Formula  System  Functional  Remark  Result
a-InGaZnO4  O atom (bonded to 3 Ga; 2.55 Å from the defect) at an O vacancy holding one H (charge -1; as H on metal; the missing O was bonded to 1 In, 1 Ga and 1 Zn; nearest metals In at 1.6 Å, Ga at 1.7 Å, Zn at 2.5 Å, Zn at 2.7 Å and Ga at 3.7 Å)  LAK on r2SCAN geometries  such values missed their lab check; a learned potential made the glass; metals trap two of the electrons, and in HSE06 such forms are almost never as stable as charge +1  nuclear quadrupole coupling constant C_Q of ¹⁷O 5.33 MHz
amorphous sp²-bonded BN  reaction B-N + H2 → B-H + H-N of one molecule with one B-N bond, at one 1.51 Å bond picked for a low transition state and for a low product, with the attacked B bonded to 3 N, and the leaving N to 3 B at angles of 105° and 135° to the bond  rev-vdW-DF2 on r2SCAN+rVV10 geometries  barely checked against measurements; the glass is a bond-switching model; probably about 0.2 eV too low, to judge by coupled cluster on molecules; the highest of 3 saddles  energy of the transition state with respect to the separated reactants (free molecule and glass) 1.12 eV; ΔE‡ relative to the molecule's lowest minimum beside the bond 0.99 eV
Si3Ge (P-4m2) with As on 3.12% of the Ge sites (3.8×10²⁰ cm⁻³)  ordered alloy, periodic array of neutral dopants, at the undoped r2SCAN lattice, no spin-orbit coupling  r2SCAN  not checked against measurements; the sampled k-points may miss some valleys  Fermi energy measured from the bottom of the conduction band in the dopant-free host with as many added electrons and a uniform neutralizing background 0.298 eV
one Sb atom on free-standing monolayer 1H-MoTe2 with one Te vacancy in the upper face  where it lands from above  r2SCAN+rVV10  this method missed its lab check  z coordinate relative to the sheet's mid-plane 1.92 angstrom